r²SCAN predicts that tetragonal SrLa3Zn2 (No. 123) has a B of 29.2 GPa.